Calculated properties

- Hf2Ti2MoIr3 (I-4m2), +1% (001) biaxial strain: SCAN+rVV10 calculated energy gap 0.00 eV
- NbTi6Mo (P4/mmm), keeping the NbW6Mo lattice: mBEEF calculated energy gap 0.00 eV
- Fe5Ni4Si3 (Imm2), Imm2 configuration, 67% heteroatomic pairs: HSE06 calculated energy gap 0.00 eV
- Y2ScGaN4 (Pmm2): MN15 calculated energy gap 3.04 eV
- K5Br4I (C2/m), on the lattice of Tl5Br4I: LDA calculated energy gap 3.52 eV
- Ti2SnN (P63/mmc): PBEsol+DMFT calculated energy gap 0.00 eV
- C12H12Cl4AuN2 (P-1), at 2 GPa: r2SCAN+D3(BJ) calculated energy gap 0.00 eV
- YAP (YAlO3), +3% (100) biaxial strain: DD-PBE0 calculated energy gap 7.64 eV
- ZrTe (P-6m2), uniaxial [11-20] strain of +2.4%, laterally clamped: LAK calculated energy gap 0.00 eV
- Sn2Mg2SSe3 (P3m1): LDA calculated energy gap 0.83 eV
- SnZnS2 (P63mc), keeping the SnZnSe2 lattice: evGW0@r2SCAN calculated energy gap 1.82 eV
- ordered VS0.5Se1.5 (Pmn21): SCAN+rVV10 calculated energy gap 0.00 eV
- Ag2ScInS4 (P2221): optPBE-vdW calculated energy gap 1.35 eV
- Sr2Zn3Cd5 (P-4m2), on the lattice of Sr2Zn3Al5: PBEsol calculated energy gap 0.00 eV
- MgNb2Pt9 (P4/mmm): HSE06 calculated energy gap 0.00 eV
- Ca2MnN3 (P-1): r²SCAN calculated energy gap 0.47 eV